Simulation summary

Nb<sub>2</sub>CrMn (#225)
functional: DFT-r2SCAN
a: 6.131 angstrom
density: 8.437 g cm⁻³
⟨d<sub>NN</sub>⟩: 2.655 angstrom
shortest interatomic contact: 2.655 angstrom

LaAs2 (P21/c), (001) surface, 5.1 Å film
functional: DFT-PBEsol
remark: doubtful
electron work function: 3.37 eV

WMoS<sub>2</sub>Te<sub>2</sub> (#11)
functional: rVV10
density of electronic states g(E) within roughly 0.4 eV on either side of the Fermi level: 0.344 states/eV per atom

Hf<sub>2</sub>TiC<sub>2</sub> (001) (#12), d<sub>slab</sub> = 11.7 Å
functional: r2SCAN+rVV10
computed band gap E<sub>g</sub>: 0.00 eV

Hf<sub>2</sub>Nb<sub>2</sub>In (#139), tin-on-indium substitution (Sn<sub>In</sub>), substituted fraction x = 1/5
functional: DFT-r2SCAN
density of electronic states g(E) within roughly 0.4 eV on either side of the Fermi level: 0.829 states/eV per atom

ordered Sc<sub>0.5</sub>Al<sub>0.5</sub>N (#12), carbon-on-nitrogen substitution (C<sub>N</sub>) (site 1 of 4), substituted fraction x = 1/16
functional: DFT-r2SCAN
a: 13.36 angstrom
lattice parameter b: 3.043 angstrom
lattice parameter c: 10.11 angstrom
⟨d<sub>NN</sub>⟩ (dopant site, 6-fold coordination): 2.161 angstrom
relative change in mean atomic volume: 0.899 %

CoIn<sub>2</sub> (010) (#70), d<sub>slab</sub> = 9.4 Å
functional: WC
density of electronic states g(E) within roughly 0.2 eV on either side of the Fermi level: 0.824 states/eV per atom
degree of spin polarisation around E<sub>F</sub>: -37.50 %
largest atomic spin magnetic moment: 0.905 μB

CdZn<sub>3</sub>S<sub>3</sub>Se (010) (#8), d<sub>slab</sub> = 5.9 Å
functional: DFT-HSE06
VBM depth below vacuum: 6.72 eV

CoNi<sub>2</sub>CuAl<sub>4</sub> (#166), iron-on-nickel substitution (Fe<sub>Ni</sub>), substituted fraction x = 1/8
functional: DFT-PBEsol
substitutional energy: 0.56 eV

Cs<sub>2</sub>NaMnH<sub>6</sub> (#164)
functional: r2SCAN+rVV10
remark: doubtful
directionally averaged hole effective mass (harmonic mean): 7.074 m_e

CrB-type NbB, chlorine-on-boron substitution (Cl<sub>B</sub>), substituted fraction x = 1/14
functional: DFT-r2SCAN
substitutional energy: 5.36 eV

PtTeSe<sub>4</sub> (#12), 2D slab, 1L
functional: HSE06+D3(BJ)
EA: 4.46 eV